formula  symmetry  case  functional  remark  surface energy [J/m2]  measured
Zr$_{3}$N$_{2}$(0001) surface  R-3c, no. 167  film thickness 7.8 Å  PET-MAD-S 1.6 (machine-learned potential)  -  2.58  -
ordered Sn$_{0.5}$Ge$_{0.5}$O$_{2}$(100) surface  Pmn2$_{1}$, no. 31  film thickness 4.6 Å  MACE-MPA-0 (machine-learned potential)  -  1.46  -
Hf$_{2}$CN(10-10) surface  P-3m1, no. 164  film thickness 5.5 Å  GGA-PBEsol  -  2.70  -
Ti$_{4}$Al$_{2}$CN(10-10) surface  P-3m1, no. 164  film thickness 13.1 Å  MACE-MPA-0 (machine-learned potential)  -  2.55  -
rock-salt VC  Fm-3m  (001) surface, 6.2 Å film  revPBE  doubtful: it includes the strain energy of another functional's geometry  1.01  VC (Fm-3m): mean surface energy = 1.35 J/m²
Al4As3Sb  R3m  (11-20) surface, 8.3 Å film  GGA-PBE  -  0.59  -
In2PAs  P3m1  (11-20) surface, 6.4 Å film  WC  doubtful: it includes the strain energy of another functional's geometry  0.60  -
anti-CdI2-type CTa$_{2}$(11-20) surface  -  film thickness 6.2 Å  GGA-PBE  doubtful: it includes the strain energy of another functional's geometry  3.56  -
Cd$_{2}$ZnS$_{2}$Se(010) surface  Imm2, no. 44  film thickness 12.2 Å  PET-OMAD-S (machine-learned potential)  -  0.43  -
CdP4  P21/c  (010) surface, 7.7 Å film  PET-OMat-S+D3(BJ) (machine-learned potential)  doubtful: the cells may differ in a second way, such as a distortion that only some of them made, so their differences needn't come from the stated change  0.99  -
Sr$_{2}$ZrTiO$_{6}$(100) surface  I4/m, no. 87  film thickness 11.2 Å  PET-OMAD-S (machine-learned potential)  -  1.07  -
NbW2Mo  Cmm2  (010) surface, 9.0 Å film  CHGNet 0.3.0 (machine-learned potential)  -  2.07  -
PrOCl(100) surface  P4/nmm, no. 129  film thickness 3.9 Å  DFT-LDA  -  0.64  -
CrNi$_{3}$(100) surface  I4/mmm, no. 139  film thickness 5.2 Å  revPBE  not the ground state; doubtful: it includes the strain energy of another functional's geometry  2.49  -
alpha-Zr  P63/mmc  (10-10) surface, 8.3 Å film  GGA-PBEsol  -  1.86  Zr (α (hcp), P63/mmc): mean surface energy = 1.9 J/m²
CuBiOTe(100) surface  P4/nmm, no. 129  film thickness 6.0 Å  MACE-MPA-0 (machine-learned potential)  -  0.31  -